| crystal | symmetry | case | method | remark | result |
|---|---|---|---|---|---|
| La2Ir3RhGe4 | P-4m2 | neutral germanium monovacancy (V_Ge) (site 1 of 3), vs. pure elements, 30 atoms/cell | optB88-vdW | doubtful: it includes the strain energy of another functional's geometry | E_form 1.51 eV |
| SrMn2SiGe | Cmcm | - | AM05 | - | ΔHf -0.31 eV/atom |
| Cu2AgTaSSe3 | Cm | - | HSE06 hybrid DFT | doubtful: it includes the strain energy of another functional's geometry | ΔHf -0.65 eV/atom |
| HfWNiSi3 | Pm | - | r2SCAN meta-GGA | - | average DOS within approximately ±0.4 eV of the Fermi level 0.405 states/eV per atom |
| arsenic(II) sulfide (AsS) | C2/m | - | rVV10 | - | average DOS within approximately ±0.4 eV of the Fermi level 0.124 states/eV per atom |
| TiAu3Zn2(110) | P4/mmm | 8.6 Å thick film | r2SCAN+D3(BJ)-ATM | - | γ_surf 1.35 J m⁻² |
| ScHf4Zn5 | P4/mmm | - | r2SCAN meta-GGA | - | lattice parameter a 3.278 angstrom; c-axis length 16.54 angstrom; calculated density 10.14 g/cm3; mean distance to the closest neighbouring atom 2.846 angstrom; min. internuclear distance 2.841 angstrom |
| niobium diarsenide (NbAs2) | C2/m | copper-for-arsenic substitution (Cu_As) (8-fold site), on 1 of 24 sublattice sites | HSE06 hybrid DFT | - | computed electronic gap between occupied and empty levels 0.000 eV |
| Co2NiAl3(101) | P4/mmm | 10.7 Å thick film | r2SCAN meta-GGA | - | γ_surf 2.76 J m⁻² |
| ScCu3Ga2 | P63/mmc | (10-10) surface, 7.2 Å film | HISS | doubtful: it includes the strain energy of another functional's geometry | γ_surf 1.55 J m⁻² |
| AgAuS | P2_1/m | arsenic-for-sulfur substitution (As_S), on 1 of 12 sublattice sites | rVV10 | - | energy of substitution 1.12 eV |
| Ba4Ti4P7N | I-42m | - | DFT (PBEsol) | - | ΔHf -1.09 eV/atom |
| NaAgGa2Te4 | I-4 | - | DFT (PBEsol) | doubtful: the cell and its end members may not have kept one structure | mixing energy relative to AgGaTe2 and NaGaTe2 in the I-42d structure 28.51 meV per atom |
| SnGe5 | Cmc2_1 | - | DFT-LDA | doubtful: it includes the strain energy of another functional's geometry | ΔHf 0.04 eV/atom |
| MoIrCo3Ni3 | P-4m2 | neutral molybdenum monovacancy (V_Mo), 32 atoms per supercell | r2SCAN meta-GGA | - | average outward movement of the atoms coordinating the defect site -0.035 angstrom; maximum host-atom displacement Δr_max 0.079 angstrom |
| K2CdGeSe4 | - | (100) film, about 8 Å thick (on the ordered crystal's own axes), with Te for the outermost Se | r2SCAN meta-GGA | - | computed lowest direct bandgap 1.806 eV |